Computed values

Compound & Space group & Case & Method & Remark & Result \\
\hline
α-cristobalite SiO2(101) with 4.9 single silanols per nm² & - & reaction O-H* + P(NMe2)3 → O-P(NMe2)2* + HNMe2 (first ligand exchange), 1.63 nm² cell & rev-vdW-DF2//r2SCAN+rVV10 & not checked against measurements & adsorption energy before reaction (negative if bound) -0.86 eV; reaction energy ΔE, separated reactants → separated products -0.82 eV; best-site reaction energy including product desorption, from separated reactants to separated products (best of the sites found) -0.92 eV; energy change from separated reactants to products still adsorbed on the surface -0.98 eV; desorption energy of the gaseous product 0.16 eV \\
diamond cubic silicon & No. 227 & C–Zn defect pair (C(Si)–Zn(Si)), charge 0, spin 1, about C3v symmetry, nucleus: Si with 4 Si at 2.35 to 2.37 Å, 2.35 Å from the atom with the most spin, mean of 6 alike & HSE06 & the isotropic part lacks core polarization & weakest principal silicon-29 hyperfine coupling -1.13 MHz; intermediate-magnitude principal value of the ²⁹Si hyperfine tensor -1.62 MHz; largest-magnitude principal value of the ²⁹Si hyperfine tensor -9.20 MHz \\
the gas-phase ion-pair formation e⁻ + AsHI → AsH⁺ + I⁻ + e⁻ & - & - & B2GP-PLYP-D3(BJ)//ωB97X-D3(BJ) & not checked against measurements & thermodynamic threshold (T = 0 K) 8.62 eV \\
SiMe3Cl adsorbed on fluorinated rutile TiO2(110), with 5.2 terminal F and 5.2 bridging F per nm² & - & undissociated, 0.87 molecules/nm² & r2SCAN+rVV10 & the surface is metastable, as it has a lower form & q_ads (Bader, net) 0.04 e; vacuum level shift upon adsorption -0.43 eV \\